DFT results

Task: estimate the HSE06 on r²SCAN geometries result for an O atom (bonded to 2 In and 1 Ga at 1.80 to 2.19 Å) in a-In-Ga-O (cation ratio In:Ga = 1:1) (quenched sample no. 3, free of defects) (remark: such values missed their lab check; a learned potential made the glass).
Answer: nuclear quadrupole coupling constant C_Q of ¹⁷O 5.33 MHz

Task: estimate the r²SCAN+rVV10 result for the reaction Si-O + HF → Si-F + H-O of one molecule with one Si-O bond in porous organosilicate glass (SiCOH) with two methyl groups to three Si (modelled as Si27C18O45H54) (at one 1.63 Å bond picked as typical, with the attacked Si bonded to 3 O and 1 C, and the leaving O to 2 Si at an angle of 133° to the bond, with the molecule beside it, before it reacts) (remark: the glass is a bond-switching model).
Answer: internuclear distance r between the attacked silicon and the leaving oxygen 1.65 angstrom, internuclear distance r between the attacked silicon and the fluorine of the attacking molecule 3.44 angstrom, F(molecule)–H(transferred) distance 0.96 angstrom and internuclear distance r from the migrating H to the leaving-group O 1.58 angstrom

Task: estimate the ωB97M-V//PBE0-D3(BJ) result for the gas-phase reaction GeH3(NHMe) → GeH4 + HN=CH2 (remark: not checked against measurements).
Answer: heat of reaction at 298 K (ΔH, negative if exothermic) 99.3 kJ/mol, ΔG (298 K, 1 bar) 61 kJ/mol, ΔG (500 K, 1 bar) 35 kJ/mol and ΔG (700 K, 1 bar) 9 kJ/mol

Q: What does r²SCAN give for osmium on a molybdenum site at a coherent twin boundary (CTB) on (112) in molybdenum (Mo) [Im3̄m]?
A: The Bader charge of Os at the site nearest the fault plane is -1.19 e, the d_min(Os–X) at the site nearest the fault plane, X = any neighboring atom is 2.723 angstrom, the net atomic charge of Os from Bader analysis, far from the fault is -1.23 e, the Os nearest-neighbour distance far from the fault plane is 2.736 angstrom and the relaxation volume far from the fault is -1.5 Å3.

Q: What does r²SCAN+rVV10 give for a rearranged form of bare C54-TiSi2(001), after adsorbing 23.0 H per nm² (1.57 nm² slab cell) (remark: a rebuilt layer, which a real surface needn't reach)?
A: The number of back bonds broken in the simulation cell is 24.

Task: estimate the B2GP-PLYP-D3(BJ)//ωB97X-D3(BJ) result for the gas-phase dissociative ionization e⁻ + InCl(OiPr) → InCl + OiPr⁺ (rearranged) + 2 e⁻ (remark: not checked against measurements).
Answer: reaction threshold energy from thermochemistry at 0 K 6.75 eV

Q: What does r²SCAN on HSE06 geometries give for the vacancy-vacancy pair (V_Ti–V_O) in antiferrodistortive strontium titanium oxide (charge -1, spin 1/2, on the O site with 4 Sr and 2 Ti at a mean 2.49 Å, about C1 symmetry, nucleus: O with 2 Ti at 1.88 to 2.08 Å and 2 Sr at 2.74 to 2.75 Å, 2.32 Å from the atom with the most spin) (remark: this charge is never the stable one; some of the distortion may be the host's own; in a test radical the isotropic part was over 25% off the all-electron value)?
A: The ¹⁷O isotropic hyperfine coupling constant is -56.0 MHz and the b(¹⁷O) in A∥ = a + 2b is -42.2 MHz.

Task: estimate the r²SCAN result for an O atom (bonded to 1 In and 3 Zn; 3.20 Å from the defect) at interstitial H (charge -1; as H on metal; nearest metals Zn at 1.6 Å, Zn at 1.7 Å, Zn at 2.4 Å, Zn at 2.6 Å and Zn at 3.1 Å) in a-In-Zn-O (cation ratio In:Zn = 1:5) (remark: not checked against measurements; a learned potential made the glass; usually not the lowest form at this charge; without the cell's charged background, about 0.2 eV higher per unit of positive charge; with the core hole its sign may differ).
Answer: O 1s XPS binding energy shift (initial-state approximation) referenced to the mean of all O sites in the defect-free film -0.01 eV and initial-state O 1s core-level shift (CLS) from the same atom's binding energy in the pristine structure 0.07 eV

Task: estimate the rev-vdW-DF2 result for H₂O* + O* → 2 OH* on the Ru(101̄5) surface (remark: not checked against measurements).
Answer: ΔE_rxn (species adsorbed separately) -0.44 eV

Task: estimate the DD-r²SCAN result for a Cu interstitial defect (Cuᵢ) in quartz (silicon dioxide) [P3₂21] (total magnetic moment 0 μB for q = +1 and 1 μB for q = 0) (remark: one charge is never the lowest (negative U)).
Answer: donor level (+1/0) above Ev 8.44 eV and donor ionization energy (+1/0) 2.14 eV

Task: estimate the GGA-PBEsol result for off-center H_Ru in ruthenium monoaluminide (RuAl) [Pm3̄m] (remark: not checked against measurements).
Answer: formation energy relative to the most stable H site in the extreme Ru-rich limit, where a native defect has zero formation energy 1.62 eV, formation energy relative to the most stable H site in the extreme Al-rich limit, where a native defect has zero formation energy 0.48 eV and E_f − E_f,min for H sites at mid-range chemical potentials 1.05 eV

Task: estimate the r²SCAN + one-dimensional multiphonon theory with HSE06 coupling result for Ga substituting for Hf (Ga_Hf) in ordered Hf₀.₅Zr₀.₅O₂ [Pc] (total magnetic moment 1 μB for q = 0 and 0 μB for q = -1) (remark: the same atoms are lower as another defect; the host also self-traps holes; from an extrapolated curve; near or past the s-wave limit, so it only shows fast capture; such values missed their lab check badly, and real capture can be far faster).
Answer: hole capture cross section by direct multiphonon emission at 300 K for the defect in charge state -1 4.8e-15 cm²

Task: estimate the r²SCAN+rVV10 result for a free-standing (101) film of 6 cation layers cut from tetragonal (P42/nmc) HfO2 (indexed on a 3.6 × 3.6 × 5.2 Å cell, bare, doped with 1 Be for Hf and 1 O vacancy per 45 Å² cell, dopants in the second cation layer) (remark: not checked against measurements; the doped film is only metastable).
Answer: solution energy (taking up wurtzite BeO and giving off monoclinic HfO2) 1.589 eV per Be and ΔE_vac(doped) − ΔE_vac(undoped) with ΔE_vac taken as dopant-side face minus far face -0.85 eV

Q: What does HSE06-D3(BJ) on r²SCAN+rVV10 geometries give for a 4-layer stack of WSe2 in AbA BcB CbC BcB stacking (sites lettered from the bottom, anions in capitals) (remark: not checked against measurements)?
A: The dipole potential step (upper vacuum relative to lower vacuum) is -45.7 mV and the 2D sheet polarization normal to the plane (positive toward the top) is -0.405 pC/m.

Task: estimate the HSE06 on r²SCAN geometries result for an H atom (neighbours Ga at 1.52 Å (which has 3 O); nearest O at 2.22 and 2.57 Å) at interstitial H (charge -1; as H on metal; nearest metals Ga at 1.5 Å, Zn at 2.5 Å, In at 2.6 Å, Zn at 2.9 Å and In at 3.3 Å) in melt-quenched amorphous InGaZnO₄ (quench rate 270 K/ps) (remark: such values missed their lab check, which had only other elements; a learned potential made the glass; usually not the lowest form at this charge).
Answer: ²H quadrupole coupling constant C_Q 0.083 MHz and asymmetry parameter η of the electric field gradient tensor 0.06

Q: What does RPBE give for substitutional As on Si sites at the (103)[010] symmetric tilt grain boundary of C11b-MoSi₂ (0.99 nm² per solute atom) (remark: not checked against measurements)?
A: The solute-induced change in the work of separation per solute atom in the Rice-Wang model, lowest-energy site on either fracture surface (negative = embrittling) is -1.29 eV.

Q: What does ωB97X-D3(BJ) give for gaseous n-C6H14 (name: hexane)?
A: The Hirshfeld charge per CH₃ group is 0.00 e and the Hirshfeld charge per CH₂ group is 0.00 e.

Q: What does ωB97X-D3(BJ) give for gaseous RhBr(CO)3 (name: bromotricarbonylrhodium)?
A: The largest ∠C–Rh–C is 173 degrees.

Task: estimate the HSE result for zinc-doped tetragonal ZrO₂ (space group P42/nmc) with Zn on 9.38% of its cation sites and compensating vacancies on 4.69% of its O sites (σ = 0, single SQS configuration, Zr₂₉Zn₃O₆₁) (remark: not checked against measurements; the tetragonal cell is distorted, and is tetragonal only on average).
Answer: ⟨ε∞⟩ 4.57

Task: estimate the binary-encounter-Bethe (BEB) theory on Hartree-Fock orbitals with an ωB97M-V threshold result for gaseous Ga(OH)2 (name: dihydroxogallium) (remark: not checked against measurements).
Answer: ⟨σ_ion v⟩ for Maxwellian electrons at kT_e = 2 eV 1.5e-16 m³/s, ⟨σ_ion v⟩ for Maxwellian electrons at kT_e = 3 eV 1.1e-15 m³/s, ⟨σ_ion v⟩ for Maxwellian electrons at kT_e = 5 eV 7.2e-15 m³/s and ⟨σ_ion v⟩ for Maxwellian electrons at kT_e = 10 eV 3.9e-14 m³/s

Task: estimate the PBEsol on rescaled r²SCAN geometries result for (111) cleavage with H occupying interstitial sites on the fracture plane in copper (Cu) [Fm3̄m] (hydrogen sheet concentration 4.52/nm², equivalent to 1 in every 4 primitive planar cells, neutral supercell, split at an interlayer distance of 2.06 Å).
Answer: change in relaxed cleavage energy per hydrogen atom (energy of segregation from the crystal to the cleaved surface, negative means embrittlement) -0.70 eV and relaxed (W_sep − W_sep,pure)/W_sep,pure -15.4 %

Q: What does a collision-limit estimate on r²SCAN-D4//PBE0-D3(BJ) give for the gas-phase reaction GeH3I → GeH3 + I (remark: not checked against measurements)?
A: The log10 k∞ (s⁻¹), upper bound, 200 °C is -13.2, the log10 k∞ (s⁻¹), upper bound, 300 °C is -8.1 and the log10 k∞ (s⁻¹), upper bound, 400 °C is -4.5.

Q: What does transition-state theory on optB88-vdW//r²SCAN+rVV10 give for bis(cyclopentadienyl)dimethylhafnium adsorbed on a full inhibitor layer of bis(dimethylamino)dimethylsilane (bound by SiMe2(NMe2)2 → SiC4H12N* + C2H6N*; 1.3 per nm²), less one molecule per cell, on bare W(110) (1.48 nm² cell, gas at 10 Pa) (remark: not checked against measurements; with estimated vibrations)?
A: The log10(equilibrium coverage) of the molecularly adsorbed species at 250 °C, as a fraction of sites and with reactions neglected is -0.4.

Q: What does r²SCAN give for one F atom captured by the Cu monovacancy in copper dialuminide (CuAl₂) [I4/mcm] (F adjacent to 2 Al) (remark: rough, from a coarse k-mesh)?
A: The defect relaxation volume is 6.1 Å3.